Calculated properties

formula & space group & system & functional & remark & result \\
\hline
tetragonal TaZrC$_2$(110) slab & P4/mmm, No. 123 & film 9.2 angstroms in thickness & DFT-LDA & - & work function 3.81 eV \\
trigonal Ga$_3$SbAs$_2$ & P3m1, No. 156 & neutral antimony vacancy defect (site 1 of 2), simulation box of 48 atoms & GGA-PBEsol & - & mean outward shift of the defect site's first shell of neighbours -0.434 Å; largest shift of a host atom 0.661 Å \\
hexagonal BN (boron nitride) & P$\bar{6}$m2, No. 187 & boron-site silicon (site 1 of 2), 1/18 substitution & rev-vdW-DF2 & - & lattice constant a 2.527 Å; lattice constant c 6.813 Å; mean distance from the doped site to its 3 nearest neighbours 1.704 Å; change in volume per atom 6.491 % \\
orthorhombic NiPtFe$_2$(110) slab & Pmmm, No. 47 & film 8.5 angstroms in thickness & GGA-PBEsol & - & surface energy 2.23 J/m2 \\
AuCuFe2Bi2 & - & (001) film, about 8 Å thick & GGA-PBEsol & - & density of states within about 0.2 eV of the Fermi level 1.121 states/eV per atom; spin polarisation near the Fermi level -68.46 %; largest spin moment on one atom 2.721 μB \\
tetragonal Mo$_5$As$_4$(110) slab & I4/m, No. 87 & film 20.3 angstroms in thickness & GGA-PBEsol & - & density of states within about 0.2 eV of the Fermi level 0.524 states/eV per atom \\
A15 IrV$_3$ & - & iridium-site manganese, 1/8 substitution & r²SCAN & doubtful: it includes the strain energy of another functional's geometry & substitution energy 1.85 eV \\
orthorhombic SnGePI & Pmn2$_1$, No. 31 & sheet, thickness of 2 layers & rev-vdW-DF2 & doubtful: the k-points may have missed a band edge, or a crossing of bands & ionization energy 5.41 eV \\
tetragonal ordered Ge$_{0.5}$Si$_{0.5}$O$_2$ & P$\bar{4}$2$_1$m, No. 113 & neutral silicon on the germanium site, 24-atom host supercell, chemical potentials taken from the elemental phases & GGA-PBEsol & doubtful & formation energy -3.00 eV \\
rhombohedral antimony(III) selenide & - & neutral antimony vacancy defect, in the selenium-rich limit, using a cell of 35 atoms & PBE+D3(BJ) & - & formation energy 1.21 eV \\
orthorhombic AuLiPt$_2$Ba$_4$As$_4$ & Imm2, No. 44 & - & PET-MAD-S 1.6 (machine-learned potential) & - & formation energy -1.13 eV/atom \\
GaAlNP & R3m & Zn substituting for Ga, 1 in 7 & GGA-PBE & - & lattice constant a 3.518 Å; lattice constant c 17.72 Å; mean distance from the doped site to its 4 nearest neighbours 2.259 Å; change in volume per atom -0.735 % \\
rhombohedral LiAsF$_6$ (lithium hexafluoroarsenate) & R$\bar{3}$, No. 148 & arsenic-site tin, 1/4 substitution & SCAN & - & net spin moment of the cell 1 μB; largest spin moment on one atom 0.129 μB \\
orthorhombic ZnHg$_2$Te$_3$(010) slab & Imm2, No. 44 & film 6.9 angstroms in thickness & PBEsol+D3 & - & surface energy 0.39 J/m2 \\
monoclinic Ga$_3$In$_3$S$_2$Se$_4$ & Cm, No. 8 & - & PET-OMat-S (machine-learned potential) & doubtful: it includes the strain energy of another functional's geometry & formation energy -0.52 eV/atom \\
tetragonal SnSi$_5$ & I$\bar{4}$m2, No. 119 & - & r²SCAN & - & computed widest gap near the Fermi level 0.458 eV; computed gap between filled and empty levels 0.458 eV \\